{"compound": "ScVF6", "space_group": "Fm-3m, cubic", "method": "r²SCAN", "volume [Å³/atom]": 15.3}
{"compound": "alpha-AuO2F6", "system": "at 3 GPa", "method": "r2SCAN+D3(BJ)-ATM", "net moment [μB/atom]": 0.11}
{"compound": "La2AlGaO6", "space_group": "R-3, rhombohedral", "method": "MACE-MPA-0 (machine-learned potential)", "remark": "doubtful: the cell and its end members may not have kept one structure", "energy of mixing from LaAlO3 and LaGaO3 in the R-3c structure [meV/atom]": 3.047}
{"compound": "Zr6Sn2O", "space_group": "Fm-3m, cubic", "method": "r2SCAN+rVV10", "density of states within about 0.2 eV of the Fermi level [states/eV per atom]": 1.021}
{"compound": "FeNi4", "space_group": "Immm, orthorhombic", "system": "+3% biaxial strain in the (100) plane", "method": "EAM (force field)", "remark": "without LO-TO splitting", "top optical phonon [cm-1]": 300}
{"compound": "Lu2PdAg", "space_group": "P4/mmm, tetragonal", "method": "PBEsol+U+SOC", "density of states within about 0.2 eV of the Fermi level [states/eV per atom]": 0.635}
{"compound": "Zr2TiCu", "space_group": "P4/mmm, tetragonal", "method": "PET-OMat-S (machine-learned potential)", "volume [Å³/atom]": 18.8}
{"compound": "Pt5Pd", "space_group": "Cmmm", "method": "LDA", "remark": "doubtful: it includes the strain energy of another functional's geometry", "energy of formation [eV/atom]": -0.01}
{"compound": "Al4P3As", "space_group": "R3m, rhombohedral", "system": "-1.5% biaxial strain in the (0001) plane", "method": "PET-OMat-S (machine-learned potential)", "volume [Å³/atom]": 21.0}
{"compound": "SnPb5Te6", "space_group": "P-31m, trigonal", "method": "optPBE-vdW", "lowest optical phonon at the zone centre (negative if imaginary) [cm⁻¹]": -30.14}
{"compound": "K2HgSe", "space_group": "Fm-3m, cubic", "method": "mBEEF", "volume [Å³/atom]": 32.7}
{"compound": "TiVGe", "space_group": "I4/mmm", "method": "PBEsol", "volume [Å³/atom]": 14.6}
{"compound": "Cs2HgSe", "space_group": "Fm-3m, cubic", "method": "HSE06", "volume [Å³/atom]": 41.3}
{"compound": "spinel CdRh2O4", "method": "HSE06", "calculated band gap [eV]": 2.75}
{"compound": "NaCdP", "space_group": "F-43m, cubic", "system": "on the lattice of NaCdAs", "method": "LDA (VWN)", "calculated band gap [eV]": 0.00}
{"compound": "ScPtP", "space_group": "F-43m, cubic", "method": "MACE-MPA-0 (machine-learned potential)", "lowest optical phonon at the zone centre (negative if imaginary) [cm⁻¹]": 181.3}